Calculated properties

Measurements on bulk NiO (Fm-3m) find a band gap of 4.2 eV (probably optical gap).
Q: What does PBE give for the (001) surface of NiO (Fm-3m) (8.4 Å film) (remark: not the ground state)?
A: The calculated band gap is 0.00 eV.

Task: estimate the HSE06 result for RbLaSn2O6 (P4/mmm).
Answer: calculated band gap 2.45 eV

Q: What does r2SCAN give for Ag3Cu5 (I4/mmm, #139)?
A: The near-Fermi-level density of states (DOS, window half-width ≈ 0.4 eV) is 0.295 states/eV per atom, the G_Hill is 44.31 GPa, the VRH-averaged elastic modulus E is 119.7 GPa, the Hill-averaged Poisson ratio is 0.351, the aggregate compressional wave velocity VP is 4.461 km s⁻¹ and the transverse elastic wave velocity in the polycrystal is 2.136 km s⁻¹.

Q: What does PET-OMat-S (machine-learned potential) give for a (11-20) slab of MgGeN2 (magnesium germanium nitride) (P3m1, #156) (t_film = 9.7 Å)?
A: The surface energy γ is 1.05 J/m².

Task: estimate the PBEsol result for a neutral In vacancy (VIn) in a sheet of InSbSe3 (simulation box of 35 atoms) (remark: doubtful).
Answer: WF 5.83 eV

Task: estimate the PBE result for the Ca2N2W (010) surface (C2/m, #12) (t_film = 7.8 Å).
Answer: surface energy γ 0.78 J/m²

Task: estimate the LDA result for MgZnO2 (P3m1) (remark: doubtful: it includes the strain energy of another functional's geometry).
Answer: E_f -2.34 eV per atom

Task: estimate the r2SCAN result for the HfO4Sn (100) surface (Cmmm, #65) (t_film = 6.8 Å).
Answer: valence band maximum below the vacuum level 8.00 eV

Task: estimate the HSE06 result for a sheet of α-MgCl2 (R-3m) (1 layer).
Answer: E_vac − E_CBM 1.67 eV

Q: What does PBE+D3(BJ) give for an atomically thin sheet of HfSe2Te2Zr (P2/m, #10) (number of layers: 4)?
A: The near-Fermi-level density of states (DOS, window half-width ≈ 0.2 eV) is 0.197 states/eV per atom.

Q: What does RPBE give for the Fe4Ni3 (110) surface (C2/m, #12) (t_film = 3.9 Å)?
A: The near-Fermi-level density of states (DOS, window half-width ≈ 0.2 eV) is 1.051 states/eV per atom, the electron spin polarization in an energy window around EF is -67.18 % and the largest local spin magnetic moment μ_spin is 2.937 μ_B.

Task: estimate the PBE result for GaAl5Sb4As2 (Pm).
Answer: electron effective mass m* 0.07 m_e